Simulation summary

Formula & Space group & Case & Functional & Remark & Energy of cleavage [J m⁻²] \\
\hline
In2TeSe & R3m & sheet, 1 layer & MACE-MPA-0+D3(BJ) (machine-learned potential) & - & 0.30 \\
TaWSe$_4$ & Pmmn, orthorhombic & freestanding sheet, 1L & PBE+D3(BJ) & - & 0.61 \\
monoclinic GaTe & C2/m & sheet, 2 layers & PBE+D4 & doubtful: it includes the strain energy of another functional's geometry & 0.60 \\
MoSeTe & P6$_3$mc, hexagonal & freestanding sheet, 3-layer slab & PBE+D3(BJ) & - & 0.68 \\
Mo2S3Se & Pm & sheet, 2 layers & SevenNet-l3i5+D3(BJ) (machine-learned potential) & - & 0.54 \\
BiSbTe$_2$Se & R3m, rhombohedral & freestanding sheet, 2-layer slab & r²SCAN+D3(BJ) & doubtful: it includes the strain energy of another functional's geometry & 0.34 \\
In$_2$SeS & R3m, rhombohedral & freestanding sheet, 4-layer slab & PET-MAD-S 1.6+D3(BJ) (machine-learned potential) & - & 0.29 \\
Ge$_2$Si & I4/mmm, tetragonal & freestanding sheet, 1L & rev-vdW-DF2 & - & 0.75 \\